Simulation summary

HSE06 (partly with r²SCAN force constants) + T-matrix and Boltzmann transport gives W incorporated on the Si sublattice in 3C-carborundum in F-43m, cubic (neutral, 2 unpaired electrons, 1e20 defects/cm³) (remark: the same calculation in r2SCAN missed its lab check; leaves out scattering by the defect's spin or reorientation; from a small supercell, whose images affect the defect strongly) a mode-averaged phonon-defect scattering rate at 2 THz with only the interatomic force constants (IFCs) perturbed of 0.11 ns⁻¹, a mode-averaged phonon-defect scattering rate at 3 THz with only the interatomic force constants (IFCs) perturbed of 0.62 ns⁻¹, a mode-averaged phonon-defect scattering rate at 4 THz with only the interatomic force constants (IFCs) perturbed of 2.5 ns⁻¹, a mode-averaged phonon-defect scattering rate at 6 THz with only the interatomic force constants (IFCs) perturbed of 99 ns⁻¹, a mode-averaged phonon-defect scattering rate at 8 THz with only the interatomic force constants (IFCs) perturbed of 120 ns⁻¹ and a mode-averaged phonon-defect scattering rate at 12 THz with only the interatomic force constants (IFCs) perturbed of 54 ns⁻¹.

r²SCAN + T-matrix and Boltzmann transport gives Sr on Zn's site in ZnInGaO4 in R3m (ordered model, neutral, 1e20 defects/cm³) (remark: this method missed its lab check; the real, disordered material conducts heat much less well) a mode-averaged phonon-defect scattering rate at 0.5 THz with only the interatomic force constants (IFCs) perturbed of 0.21 ns⁻¹, a mode-averaged phonon-defect scattering rate at 1 THz with only the interatomic force constants (IFCs) perturbed of 4.6 ns⁻¹, a mode-averaged phonon-defect scattering rate at 1.5 THz with only the interatomic force constants (IFCs) perturbed of 57 ns⁻¹, a mode-averaged phonon-defect scattering rate at 2 THz with only the interatomic force constants (IFCs) perturbed of 130 ns⁻¹, a mode-averaged phonon-defect scattering rate at 3 THz with only the interatomic force constants (IFCs) perturbed of 69 ns⁻¹ and a mode-averaged phonon-defect scattering rate at 4 THz with only the interatomic force constants (IFCs) perturbed of 38 ns⁻¹.